optB86b-vdW run on Fe3Si [Fm-3m] finished: formation enthalpy = -0.33 eV/atom; vs lab value: formation enthalpy -94.13 kJ/mol
MACE-MPA-0 (machine-learned potential) run on Ir3GaB [R-3m] finished: wavenumber of the lowest-lying optical phonon at the Brillouin zone centre (negative if imaginary) = 29.70 cm-1
rVV10 run on SnSe [P21/m], -3% uniaxial strain along [100], other dimensions held (remark: doubtful: the gap is so narrow that the bands may be inverted) finished: directionally averaged hole effective mass (harmonic mean) = 0.095 m₀; vs lab value: unstrained SnSe (orthorhombic, distorted NaCl, Pnma): hole mass 0.15 m_e
GGA-PBEsol run on GaAlN2 [Cm] finished: CBM effective mass = 0.24 m₀
PBEsol+DMFT run on CoCu [P-3m1] finished: calculated band gap Eg = 0.00 eV
rVV10 run on C18H12N2Se2 [C2] finished: calculated band gap Eg = 2.64 eV
r²SCAN run on MgCr2Pd9 [I4/mmm] (remark: not the ground state) finished: theoretical density = 10.10 g/cc, average nearest-neighbour interatomic distance = 2.743 Å, lattice parameter a = 5.520 Å, lattice constant c = 23.45 Å, ⟨d⟩ from the Cr site to its 12 NNs = 2.756 Å
SevenNet-0 (machine-learned potential) run on CoPd5 [R32], biaxial ε∥ = -2%, (0001) plane finished: strain energy per atom = 11.36 meV/atom, mean in-plane normal stress in the tension-positive convention = -6.463 GPa
AM05 run on La2Ti2O7 [P21] finished: directionally averaged hole effective mass (harmonic mean) = 2.237 m₀
HSE run on Cu2CrI6 [R3] finished: net magnetization = 0.32 Bohr magnetons per atom
HSE run on CsKMoOF5 [Imm2] finished: highest spin magnetic moment among all atomic sites = 0.909 μB
GGA-PBEsol run on BaSi2 [P4_332], biaxial ε∥ = -1.5%, (001) plane finished: wavenumber of the lowest-lying optical phonon at the Brillouin zone centre (negative if imaginary) = 57.54 cm-1